Calculated properties

With r2SCAN+rVV10, we obtain for AlN:Li,Hf (2.08 and 4.17 cat%, respectively), layered hexagonal structure with the layers fixed flat (fully relaxed, single Al₄₅Hf₂LiN₄₈ SQS) (remark: not checked against measurements) an E − Ewz of 175.8 meV per formula unit.

With DFT-LDA, we obtain for rock salt ZnO with Co on 8.33% of the cation sites (stress-free, one quasi-random Zn44Co4O48 cell) (remark: the same calculation in r2SCAN+rVV10 missed its lab check; a structure has almost no gap, so the k-mesh may be too coarse) an E − Ewz of 198.6 meV per formula unit.

With DFT-LDA, we obtain for rock salt-type AlN:Sr,Ti (8.33% Sr, 8.33% Ti, relative to all cations) (fully relaxed, single Al₄₀Sr₄Ti₄N₄₈ SQS) (remark: the same calculation in r2SCAN+rVV10 missed its lab check) an E − Ewz of 269.8 meV per formula unit.

Calculations on zinc blende GaN with Zn on 12.5% of the cation sites and Sn on 12.5% of the cation sites (stress-free, one quasi-random Ga36Zn6Sn6N48 cell) with HSE06 on r2SCAN+rVV10 geometries (remark: not checked against measurements) yield an E − Ewz of -6.9 meV per formula unit.

Calculations on rock salt-type AlN:Be,Sn (16.7% Be, 16.7% Sn, relative to all cations) (fully relaxed, single Al₃₂Be₈Sn₈N₄₈ SQS) with HSE06 on r2SCAN+rVV10 geometries (remark: the same calculation in r2SCAN+rVV10 missed its lab check) yield an E − Ewz of 424.5 meV per formula unit.

Calculations on zinc blende ZnO with Li on 4.17% of the cation sites and compensating vacancies on 2.08% of the O sites (stress-free, one quasi-random Zn46Li2O47 cell) with r2SCAN meta-GGA (remark: not checked against measurements) yield an E − Ewz of 18.1 meV per formula unit.

Calculations on GaN:Ca,Sn (12.5 and 12.5 cat%, respectively), layered hexagonal structure with the layers fixed flat (fully relaxed, single Ga₃₆Ca₆Sn₆N₄₈ SQS) with DFT-LDA (remark: not checked against measurements) yield an E − Ewz of 334.3 meV per formula unit.

With r2SCAN+rVV10, we obtain for vacancy-compensated Mg-doped zinc-blende AlN (18.8% of cation sites substituted, 6.25% of N sites vacant) (fully relaxed, single Al₃₉Mg₉N₄₅ SQS) (remark: not checked against measurements) an E − Ewz of 106.0 meV per formula unit.

Calculations on cubic zinc-blende Al₀.₆₇Sc₀.₃₃N with 4.17% of the cations substituted by Mg and 4.17% by Si (fully relaxed, single Al₂₈Sc₁₆Si₂Mg₂N₄₈ SQS) with r2SCAN meta-GGA (remark: not checked against measurements) yield an E − Ewz of 95.3 meV per formula unit.

With r2SCAN meta-GGA, we obtain for rock salt-type AlN:Mg,W (37.5% Mg, 12.5% W, relative to all cations) (fully relaxed, single Al₂₄Mg₁₈W₆N₄₈ SQS) (remark: the same calculation in r2SCAN+rVV10 missed its lab check) an E − Ewz of 8.3 meV per formula unit.

Calculations on cubic zinc-blende Al₀.₆₇Sc₀.₃₃N with 4.17% of the cations substituted by Zn and 4.17% by Si (fully relaxed, single Al₂₈Sc₁₆Si₂Zn₂N₄₈ SQS) with r2SCAN meta-GGA (remark: not checked against measurements) yield an E − Ewz of 89.9 meV per formula unit.

With r2SCAN+rVV10, we obtain for Al₀.₆₇Sc₀.₃₃N:Ca,Ti (2.08 and 2.08 cat%, respectively), layered hexagonal structure with the layers fixed flat (fully relaxed, single Al₃₀Sc₁₆TiCaN₄₈ SQS) (remark: not checked against measurements) an E − Ewz of 66.1 meV per formula unit.

With DFT (PBEsol), we obtain for rock salt Al0.75Sc0.25N with Si on 8.33% of the cation sites and C on 8.33% of the anion sites (stress-free, one quasi-random Al32Sc12Si4C4N44 cell) (remark: the same calculation in r2SCAN+rVV10 missed its lab check) an E − Ewz of 167.6 meV per formula unit.

With DFT-LDA, we obtain for layered hexagonal (held flat) Al0.75Sc0.25N with Ca on 4.17% of the cation sites and Hf on 4.17% of the cation sites (stress-free, one quasi-random Al32Sc12Hf2Ca2N48 cell) (remark: not checked against measurements) an E − Ewz of 52.3 meV per formula unit.

With HSE06 on r2SCAN+rVV10 geometries, we obtain for Ca-doped zinc-blende ZnO (41.7% of cations replaced) (fully relaxed, single Zn₂₈Ca₂₀O₄₈ SQS) (remark: not checked against measurements) an E − Ewz of 47.4 meV per formula unit.

With r2SCAN+rVV10, we obtain for cubic zinc-blende AlN with 25% of the cations substituted by Be and 25% by Ti (fully relaxed, single Al₂₄Be₁₂Ti₁₂N₄₈ SQS) (remark: not checked against measurements) an E − Ewz of 73.6 meV per formula unit.